DFT results

At the r2SCAN+rVV10 level, Ba4RhSe [C2/m] shows an E_exf of 38.0 meV/Å^2, an exfoliation energy E_exf of 235 meV/atom, an exfoliation energy for a more favorable stacking order of 39.3 meV/Å^2, a monolayer density of states at the Fermi level of 0.74 per eV per atom and a monolayer WF of 2.65 eV.
According to r2SCAN+rVV10, AuSbTe [P2_1/c, monoclinic] has an E_exf of 23.8 meV/Å^2, an exfoliation energy E_exf of 163 meV/atom and a rigid-layer exfoliation energy of 28.7 meV/Å^2.
According to r2SCAN+rVV10, Ni2IrTe6 [C2/m, monoclinic] has an E_exf of 37.0 meV/Å^2, an exfoliation energy E_exf of 162 meV/atom, a monolayer density of states at the Fermi level of 0.25 per eV per atom, a monolayer WF of 4.84 eV and a layer height h from lowest to highest nucleus of 2.89 Å.
According to r2SCAN+rVV10, C10H8CoN14 [C2/c, monoclinic] has an E_exf of 20.3 meV/Å^2, an exfoliation energy E_exf of 36 meV/atom, a single-layer ionisation potential of 4.89 eV and a single-layer electron affinity of 3.32 eV.
According to r2SCAN+rVV10, C4H4ILiO5 [P2_1/c, monoclinic] has an E_exf of 13.9 meV/Å^2, an exfoliation energy E_exf of 24 meV/atom and a single-layer ionisation potential of 6.72 eV.
According to r2SCAN+rVV10, ordered RuTe1.5Se0.5 [Pm, monoclinic] has an E_exf of 24.5 meV/Å^2, an exfoliation energy E_exf of 95 meV/atom and a vacuum level shift ΔE_vac across the layer of 0.44 eV.
At the r2SCAN+rVV10 level, HfTe [P4/nmm, tetragonal] shows an E_exf of 32.0 meV/Å^2, an exfoliation energy E_exf of 110 meV/atom, a monolayer density of states at the Fermi level of 0.86 per eV per atom, a monolayer WF of 3.48 eV and a layer height h from lowest to highest nucleus of 4.42 Å.
At the r2SCAN+rVV10 level, PtAlTe4 [C2/m] shows an E_exf of 26.7 meV/Å^2, an exfoliation energy E_exf of 125 meV/atom, a rigid-layer exfoliation energy of 39.7 meV/Å^2, an exfoliation energy for a more favorable stacking order of 29.2 meV/Å^2 and a monolayer density of states at the Fermi level of 0.28 per eV per atom.